Computed values

InGa2Te4 [I-4], v_Ga^0, 35-atom cell, from the pure elements; r2SCAN (remark: doubtful: this method may have relaxed the cell to another structure than the given one); formation enthalpy: -0.9 eV